Computed values

Within r²SCAN, a Zn atom (bonded to 4 O at 1.99 to 2.11 Å) in amorphous InGaZnO4 quenched at 270 K/ps (undefected host, quenched structure no. 8) (remark: such values missed their lab check; a learned potential made the glass) is found to have a C_Q(⁶⁷Zn) of 33.4 MHz and an asymmetry parameter η of the electric field gradient tensor of 0.30.
Within LAK on r2SCAN geometries, a Zn atom (bonded to 4 O; 3.46 Å from the defect) at an O vacancy holding one H (charge +1; as H on metal; the missing O was bonded to 1 In and 2 Zn; nearest metals Zn at 2.0 Å, Zn at 2.2 Å, In at 2.5 Å, Zn at 3.0 Å and In at 3.1 Å) in a-In–Ga–Zn–O with cation ratio In:Ga:Zn = 2:1:3 (remark: such values missed their lab check; a learned potential made the glass) is found to have a C_Q(⁶⁷Zn) of -26.3 MHz.
Within HSE06 on r2SCAN geometries, a Zn atom (bonded to 4 O; 3.67 Å from the defect) at interstitial H (charge -1; as H on metal; nearest metals Zn at 1.6 Å, In at 2.3 Å, In at 2.6 Å, Ga at 3.4 Å and In at 3.6 Å) in a-In–Ga–Zn–O with cation ratio In:Ga:Zn = 2:2:1 (remark: such values missed their lab check; a learned potential made the glass; usually not the lowest form at this charge) is found to have a C_Q(⁶⁷Zn) of 31.1 MHz.
Within HSE06 on r2SCAN geometries, a Zn atom (bonded to 4 O; 3.93 Å from the defect) at an O vacancy (charge 0; the missing O was bonded to 1 In, 1 Ga and 1 Zn; nearest metals Ga at 1.5 Å, Zn at 1.7 Å, In at 2.4 Å, Zn at 3.2 Å and In at 3.7 Å) in amorphous In-Ga-Zn oxide (In:Ga:Zn = 5:1:6) (remark: such values missed their lab check; a learned potential made the glass) is found to have a C_Q(⁶⁷Zn) of 35.0 MHz.
A Zn atom (bonded to 5 O at 1.98 to 2.22 Å) in a-In–Ga–Zn–O with cation ratio In:Ga:Zn = 2:1:1 (undefected host, quenched structure no. 1) was studied in LAK on r2SCAN geometries (remark: such values missed their lab check; a learned potential made the glass), where its C_Q(⁶⁷Zn) equals 18.6 MHz.
Within r²SCAN, a Zn atom (bonded to 4 O; 3.07 Å from the defect) at an O vacancy holding one H (charge -1; as H on metal; the missing O was bonded to 2 In, 1 Ga and 1 Zn; nearest metals In at 2.0 Å, Zn at 2.0 Å, Ga at 2.5 Å, In at 2.6 Å and Zn at 3.1 Å) in amorphous In-Ga-Zn oxide (In:Ga:Zn = 1:3:6) (remark: such values missed their lab check; a learned potential made the glass; the structure isn't a minimum in HSE06; metals trap two of the electrons, and in HSE06 such forms are almost never as stable as charge +1; includes a lasting rearrangement of the glass) is found to have a C_Q(⁶⁷Zn) of -16.5 MHz and an asymmetry parameter η of the electric field gradient tensor of 0.62.
A Zn atom (bonded to 5 O; 3.43 Å from the defect) at interstitial H (charge -1; as a hydroxyl; nearest metals Ga at 2.2 Å, Ga at 2.4 Å, Zn at 2.4 Å, Zn at 2.6 Å and Zn at 2.7 Å) in amorphous gallium-zinc oxide (1:1 Ga:Zn) was studied in r²SCAN (remark: such values missed their lab check; a learned potential made the glass; metals trap two of the electrons, and in HSE06 such forms are almost never as stable as charge +1; includes a lasting rearrangement of the glass), where its C_Q(⁶⁷Zn) equals 12.0 MHz and its asymmetry parameter η of the electric field gradient tensor equals 0.43.
A Zn atom (bonded to 4 O at 1.90 to 1.99 Å) in a-In–Ga–Zn–O with cation ratio In:Ga:Zn = 5:1:3 (undefected host, quenched structure no. 1) was studied in HSE06 on r2SCAN geometries (remark: such values missed their lab check; a learned potential made the glass), where its C_Q(⁶⁷Zn) equals -16.1 MHz.
A Zn atom (bonded to 4 O; 3.36 Å from the defect) at an O vacancy holding one H (charge -1; as H on metal; the missing O was bonded to 1 In and 2 Ga; nearest metals Ga at 1.5 Å, Ga at 1.7 Å, In at 2.7 Å, Zn at 3.1 Å and In at 3.5 Å) in amorphous In-Ga-Zn oxide (In:Ga:Zn = 1:3:2) was studied in LAK on r2SCAN geometries (remark: such values missed their lab check; a learned potential made the glass; metals trap two of the electrons, and in HSE06 such forms are almost never as stable as charge +1), where its C_Q(⁶⁷Zn) equals 52.5 MHz.
A Zn atom (bonded to 3 O; to 4 O without the defect; 1.48 Å from the defect) at an O vacancy holding one H (charge -1; as H on metal; the missing O was bonded to 1 In and 3 Zn; nearest metals Zn at 1.5 Å, Zn at 1.7 Å, Zn at 1.8 Å, Zn at 2.6 Å and Zn at 2.9 Å) in amorphous indium-zinc oxide (1:3 In:Zn) was studied in r²SCAN (remark: such values missed their lab check; a learned potential made the glass; metals trap two of the electrons, and in HSE06 such forms are almost never as stable as charge +1), where its C_Q(⁶⁷Zn) equals 14.1 MHz and its asymmetry parameter η of the electric field gradient tensor equals 0.89.